Computed values

With r2SCAN+rVV10, we obtain for amorphous Al80Ca20 oxynitride with 5% N (remark: a learned potential made the glass) a Cahill-Pohl minimum thermal conductivity at room temperature of 1.3 W/m·K, a κ_min (Cahill-Pohl, high-T limit) of 1.6 W/m·K, a longitudinal speed of sound of 7.14 km s⁻¹ and a transverse sound speed cT of 3.94 km s⁻¹.
Calculations on non-crystalline S37Sb29Ge28Si6 with r2SCAN+rVV10 (remark: a learned potential made the glass; its conductivities tend to be high) yield a Cahill-Pohl minimum thermal conductivity at room temperature of 0.39 W/m·K, a κ_min (Cahill-Pohl, high-T limit) of 0.40 W/m·K, a longitudinal speed of sound of 3.01 km s⁻¹ and a transverse sound speed cT of 1.69 km s⁻¹.